First-principles data

compound	space group	system	theory	remark	result	experimental value
Au1 O3 P1	No. 15	H interstitial defect (Hᵢ)	r2SCAN+rVV10, against HSE06's band edges	-	donor energy level below the bottom of the conduction band 2.25 eV; acceptor energy level EA measured from the top of the valence band 0.79 eV; ionization energy of the deepest defect level, measured from the nearer band edge 0.79 eV; defect formation energy of interstitial hydrogen in the +1 charge state for EF at the top of the valence band 0.83 eV	-
Ge3 Mn5	No. 193	H interstitial defect (Hᵢ)	r2SCAN	-	binding energy Eb of one inserted H atom -0.05 eV; V(host + one H atom) − V(host) 1.9 Å^3; M_tot(host cell + one H atom) − M_tot(host cell) 0.14 μ_B; net moment loss −ΔM on addition of one H atom -0.14 μ_B	-
ScAlF6	R-3	-	r2SCAN	-	shear modulus μ 39 GPa; E 75 GPa	-
Bi2Zn2Sb4Te4Se3S4	P-3m1	-	HSE06	-	calculated E_gap 0.68 eV	-
In17 Mo2 O36 Sb1 Tc1	No. 1	-	r2SCAN	-	ΔHf -1.83 eV per atom	-
Ge1 Se27 Ta52	No. 79	-	r2SCAN+D4	-	total magnetic moment per atom 0.00 μ_B/atom	-
Ge1 Na2 Se3	No. 36	(110) surface	r2SCAN+rVV10	-	surface energy γ 0.38 J/m2	-
PbTeO3	C2/c	-	r2SCAN	-	density 6.99 g cm⁻³; ΔE vs. competing phases 9 meV per atom; cohesive energy per atom 3.93 eV per atom	PbTeO3 (tetragonal): density = 7.54 g/cm³ (calculated from X-ray cell)
Co1 Rb5 Se4	No. 36	-	r2SCAN+rVV10	-	max. atomic moment 2.58 μ_B; net magnetization 0.00 T; energy by which FM order is favored over the best competing order -10 meV per magnetic atom	-
Li2 Mo2 Se3	No. 2	(010) surface	r2SCAN	-	surface energy γ 0.33 J/m2	-
C1 N2 Os1 Re6	No. 187	rich: C	r2SCAN	-	surface energy γ of the lowest-energy face in its most stable termination at the carbon-rich limit 1.22 J/m2; work function Φ for the most stable facet and termination at the C-rich limit 6.87 eV	-
NaTaPd6	P4/mmm	-	r2SCAN	-	density 11.32 g cm⁻³; cohesive energy per atom 4.55 eV per atom; DOS at the Fermi level 0.597 per eV per atom	-
Ag4 Au4 In1	No. 12	-	r2SCAN	-	calculated E_gap 0.00 eV	-
zirconium diarsenide	No. 58	(101) surface	r2SCAN	-	surface energy γ 1.08 J/m2	-
As11 Mo15	No. 8	(101) surface	r2SCAN	-	surface energy γ 1.02 J/m2	-
Fe1 Ga4 Ni24 Si3	No. 221	-	r2SCAN	-	max. atomic moment 3.28 μ_B; net magnetization 0.37 T; Fermi-level spin polarization magnitude 63 %; energy by which FM order is favored over the best competing order 216 meV per magnetic atom	-
Al4 Bi1 Cu3 O12	No. 204	(301) surface	r2SCAN	may be polar	surface energy γ 1.48 J/m2	-
Y2ThSiON4	Fmm2	(101) surface	r2SCAN	-	surface energy γ 1.65 J/m2	-
Cu1 Li1 Mg1 S4 Si1	No. 7	-	r2SCANh	-	ΔHf -1.13 eV per atom	-
KNaTa2O6	R3	-	HSE06	-	calculated lowest direct bandgap 3.76 eV; calculated Eg^SOC 3.63 eV	-
Bi12 Se19	No. 12	-	r2SCAN+rVV10	-	total magnetic moment per atom 0.00 μ_B/atom	-
Fe1 Mn1 O6 Sr3	No. 63	-	r2SCAN+U	-	ΔHf -2.61 eV per atom	-
Ti3Au2N2	R-3m	-	r2SCAN	-	density 10.36 g cm⁻³; ΔE vs. competing phases 51 meV per atom; cohesive energy per atom 5.62 eV per atom; DOS at the Fermi level 0.51 per eV per atom	-
Sc8Cu7	Pm-3m	no spin	r2SCAN+rVV10	-	ΔHf -0.19 eV per atom	-
Al1 F7 Hf1	No. 14	(100) surface	r2SCAN	-	surface energy γ 0.73 J/m2	-
ordered Ba₀.₅Sr₀.₅HfO₃	No. 123	(001) surface	r2SCAN	-	surface energy γ 1.21 J/m2	-
Ta3Co3GaSiAs	C222	(100) surface, no spin	r2SCAN	-	surface energy γ 2.86 J/m2	-
Ba1 Ir1 Ni1	No. 74	-	r2SCAN	-	bulk modulus K 105 GPa	-
Bi2MoO6	P-421m	-	HSE06	-	calculated lowest direct bandgap 3.28 eV	-
Be2 La1 Pt3	No. 191	neutral Pt vacancy defect (Vac_Pt)	PBEsol	-	M_tot(with vacancy) − M_tot(pristine) 0.00 μ_B	-
B4 C1 N3 Rb1	No. 194	-	r2SCAN	-	density 2.37 g cm⁻³; ΔE vs. competing phases 5 meV per atom; cohesive energy per atom 6.27 eV per atom	-
Hf3 Pd1 Sb7	No. 25	(100) surface	RPBE	-	energy of hydrogen adsorption with the revised Perdew–Burke–Ernzerhof (RPBE) functional -0.16 eV; energy of nitrogen adsorption with the revised Perdew–Burke–Ernzerhof (RPBE) functional -0.19 eV; DFT-RPBE ΔΔE_ads(H − N) 0.02 eV	-